Simulation summary

Zn-site-doped ZnO (P63mc, [Mo]/([Mo]+[Zn]) = 6.25%, N_Mo = 2.6×10²¹ cm⁻³), dopants neutral and periodically arranged, cell fixed at undoped r2SCAN, Wyckoff site symmetry m, no SOC | TASK on r²SCAN geometries (remark: not checked against measurements; another form is close in energy, and other methods may prefer it; dopant states pin the Fermi level, so the carrier count is an estimate) | mean energy of the 2nd-lowest spin-majority Mo d-like level in the CB above the VB edge: 4.05 eV | lower edge of the second-lowest majority-spin Mo d resonance in the conduction band relative to the valence band maximum: 3.51 eV | upper band edge of the 2nd-lowest Mo d level (majority spin) in the CB above the VB edge: 4.63 eV | molybdenum (Mo) d level filling, second-lowest majority-spin level in the conduction band: 0.0 % | fraction of the second-lowest majority-spin Mo d conduction-band state localized on Mo: 54 %